According to DFT (PBE), the (11-20) surface of ferroelectric LiTaO3 in R3c (7.7 Å film) has an IP of 7.08 eV. At the DFT (PBEsol) level, a (010) slab of ordered Ge0.5Sn0.5O2 in Cmmm (film 6.6 angstroms in thickness) shows an IP of 7.72 eV. According to RPBE, a nanosheet of ordered GeAs0.5P0.5 (remark: doubtful) has an IP of 5.38 eV. At the r²SCAN+rVV10 level, a nanosheet of ordered Hf0.5Zr0.5S2 in C2/m (3 monolayers) shows an IP of 6.67 eV. According to DFT (PBE), a (111) slab of alpha-Li2O (film 10.7 angstroms in thickness) has an IP of 3.94 eV. According to DFT (PBEsol), a (100) slab of InGa2PAs2 in Imm2 (film 8.1 angstroms in thickness) has an IP of 5.11 eV. According to DFT (r2SCAN), a (11-20) slab of SrCuP in P63/mmc (film 4.1 angstroms in thickness) has an IP of 3.40 eV. At the DFT (PBE) level, a nanosheet of HfSSe in P3m1 (layer number N = 1) shows an IP of 5.73 eV.